Simulation summary

PET-OMat-S (machine-learned potential) predicts that Sb substituting for Te (site 3 of 6) in Cd4Zn3SeTe6 [R3m] (1 in 18) has a substitution energy of 1.40 eV.
DD-r²SCANH gives the neutral B self-interstitial (B_i) in GaAlBAs3 [Cm, no. 8] (36-atom simulation cell) (remark: doubtful) a net spin moment of the cell of 0.500 μB and a largest spin moment on one atom of 0.026 μB.
r²SCAN+SOC predicts that the (100) face of Ta-Pd compound Ta3Pd [Cmmm, no. 65] (t_film = 5.2 Å) has a work function of 3.92 eV.
r²SCAN-L predicts that the Ti-Pd-Ni-Sn compound TiPdNiSn [F-43m, no. 216] has a density of states within about 0.2 eV of the Fermi level of 0.637 states/eV per atom and a mean Fermi velocity of 3.248 10⁵ m/s.
r2SCAN meta-GGA predicts that Cd3S2Se(10-10) [P63mc, no. 186] (t_film = 7.3 Å) has an electron affinity of 4.19 eV.
HSE06 hybrid DFT gives perovskite GdVO3(001) (t_film = 10.5 Å) (remark: not the ground state) a largest spin moment on one atom of 6.953 μB.
EV93 predicts that BaSbSe2F [P21/c, no. 14] (remark: doubtful: differences from other cells or methods may come from unequal k-meshes, smearings or other settings) has a hole mass (harmonic mean over directions) of 2.132 m_e.
DFT (PBEsol) gives Bi substituting for Hg in Mg2CdHgTe4 [P3m1] (1 in 4) (remark: doubtful: the moment doesn't fit the electron count, so bands are partly filled on this k-mesh) a net spin moment of the cell of 0.667 μB and a largest spin moment on one atom of 0.213 μB.
HSE12s gives the (10-10) face of W-Ru compound WRu5 [P-62m, no. 189] (t_film = 12.2 Å) a theoretical band gap of 0.00 eV.
mBEEF predicts that the (11-20) face of Ca-Y-Pd-Al compound CaYPd4Al2 [P-6m2, no. 187] (t_film = 6.5 Å) has a work function of 3.81 eV.
WC predicts that a sheet of LuOBr has an electron affinity of 3.37 eV.
r2SCAN meta-GGA predicts that an In substitutional on Ga (InGa) in Sc-Rh-Pd-Ga compound Sc4RhPd2Ga [R-3m, no. 166] (1 of 4 replaced) has a density of states within about 0.4 eV of the Fermi level of 0.559 states/eV per atom.
DFT (PBEsol) predicts that Y2FeRu3As2P2 [C2, no. 5] has a density of states within about 0.4 eV of the Fermi level of 0.453 states/eV per atom and an energy of mixing from YRu2AsP and YFe2AsP in the I4mm structure of 16.65 meV/atom.
DD-r²SCANH predicts that a Te substitutional on Si (TeSi) in β-cristobalite SiO2 [I-42d, no. 122] (1 of 8 replaced) has a theoretical widest gap near the Fermi level of 8.235 eV and a theoretical gap between filled and empty levels of 8.235 eV. In the lab, undoped SiO2 (quartz, P3121) shows a band gap of 9.0 eV (approximate).
SCAN gives Cs4CdFeF8 (cesium cadmium iron fluoride) [Cmmm, no. 65] a magnetic moment of 0.29 μB per atom.
DFT (PBEsol) predicts that Ag substituting for Mn in Mn2B [I4/mcm] (1 in 16) (remark: doubtful) has a density of states within about 0.4 eV of the Fermi level of 0.910 states/eV per atom, a spin polarisation near the Fermi level of 11.46 %, a net spin moment of the cell of 5.235 μB and a largest spin moment on one atom of 1.435 μB.